DD-PBE0 on HSE06 geometries gives the H interstitial neighboring substitutional Ti on the Si site in beta-Si3N4 (charge 0, spin 1/2, about Cs symmetry, nucleus: N with 2 Si at 1.67 Å and 1 Ti at 1.91 Å, 1.91 Å from the atom with the most spin) an isotropic ¹⁴N hyperfine coupling a of -4.79 MHz, an axial ¹⁴N hyperfine coupling b (A∥ = a + 2b) of 1.03 MHz, a quadrupole coupling eQVzz/h of ¹⁴N of 1.20 MHz and a net spin on the atom (in its Voronoi cell) of 0.022 electrons.